At the PW91 level, B1 HfN (001) (thickness t = 4.5 Å) (remark: doubtful: it includes the strain energy of another functional's geometry) shows a surface energy per unit area of 1.43 J m⁻².
At the GGA-PBE level, the (010) surface of HfWO4 (Pmn21) (9.8 Å film) shows a surface energy per unit area of 1.04 J m⁻².
At the GGA-PBE level, Ag (001) (thickness t = 4.1 Å) (remark: doubtful: it includes the strain energy of another functional's geometry) shows a surface energy per unit area of 0.98 J m⁻². Experimentally, Ag (Fm-3m) has a mean surface energy of 1.14 J/m² (crystal-vapour).
According to r2SCAN+rVV10, hexagonal intermetallic ThAl2 (11-20) (P6/mmm) (thickness t = 4.4 Å) has a surface energy per unit area of 1.69 J m⁻².
At the MACE-MPA-0+D3(BJ) (machine-learned potential) level, the (11-20) surface of CdMgTe2 (P3m1) (4.6 Å film) shows a surface energy per unit area of 0.36 J m⁻².
According to PET-OMAD-S+D3(BJ) (machine-learned potential), the (11-20) surface of MgHgZnS3 (P3m1) (7.9 Å film) has a surface energy per unit area of 0.63 J m⁻².
At the MACE-MPA-0 (machine-learned potential) level, the (100) surface of monoclinic CuNbO3 (copper niobium oxide) (C2/m) (thickness t = 10.2 Å) shows a surface energy per unit area of 0.41 J m⁻².
According to GGA-PBEsol, rhombohedral ordered AlP0.5As0.5 (11-20) (R3m) (thickness t = 5.9 Å) has a surface energy per unit area of 0.94 J m⁻².
According to TPSS, rhombohedral ordered PbS0.5Se0.5 (11-20) (R3m) (thickness t = 8.4 Å) (remark: doubtful: it includes the strain energy of another functional's geometry) has a surface energy per unit area of 0.29 J m⁻².
According to r2SCAN meta-GGA, the (110) surface of tetragonal HfVO4 (hafnium vanadium oxide) (I41md) (thickness t = 4.7 Å) (remark: doubtful: it includes the strain energy of another functional's geometry) has a surface energy per unit area of 1.08 J m⁻².
At the DFT-LDA level, tetragonal In5N2P2As (100) (I-4m2) (thickness t = 3.9 Å) (remark: doubtful: it includes the strain energy of another functional's geometry) shows a surface energy per unit area of 0.65 J m⁻².
According to PET-MAD-S 1.6 (machine-learned potential), tetragonal intermetallic Zr2Zn (100) (I4/mmm) (thickness t = 8.2 Å) has a surface energy per unit area of 1.90 J m⁻².